Crystal; Case; Functional; Remark; Thermodynamic energy threshold E_thr at 0 K [eV]
gas-phase dissociative ionization e⁻ + W(O)Et4 → WEt4 + O⁺ + 2 e⁻; -; PBE0-D3(BJ)//ωB97X-D3(BJ); not checked against measurements; 20.07
gas-phase dissociative electron attachment e⁻ + Hf(OMe)3(OSiMe3) → Hf(OMe)2(OSiMe3)⁻ + OCH3; -; B2GP-PLYP-D3(BJ)//ωB97X-D3(BJ); not checked against measurements; 4.74
gas-phase ion-pair formation e⁻ + Pt(C2Me2)(CO)2 → Pt(C2Me2)(CO)⁻ + CO⁺ + e⁻; C2Me2: 2-butyne; PBE0-D3(BJ)//ωB97X-D3(BJ); not checked against measurements; 14.69
gas-phase dissociative ionization e⁻ + Pt(MeCp)Me2(NH2) → Pt(MeCp)Me2⁺ + NH2 + 2 e⁻; -; B2GP-PLYP-D3(BJ)//ωB97X-D3(BJ); not checked against measurements; 8.73
gas-phase dissociative electron attachment e⁻ + Pt(MeCp)HMe2 → PtHMe2 + MeCp⁻; -; PBE0-D3(BJ)//ωB97X-D3(BJ); not checked against measurements; 1.73
gas-phase dissociative electron attachment e⁻ + PMe2(NEtMe) → PMe2⁻ + NEtMe; -; CCSD(T)//ωB97X-D3(BJ); not checked against measurements; 2.36
gas-phase ion-pair formation e⁻ + Sb(SiMe3)Cl2 → Sb(SiMe3)Cl⁺ (rearranged) + Cl⁻ + e⁻; -; CCSD(T)//ωB97X-D3(BJ); not checked against measurements; 7.08
the gas-phase ion-pair formation e⁻ + In(OH)(Me-amd)2 → In(OH)(Me-amd)⁺ + Me-amd⁻ + e⁻; Me-amd: N,N'-dimethylacetamidinato; ωB97M-V//ωB97X-D3(BJ); not checked against measurements; 7.74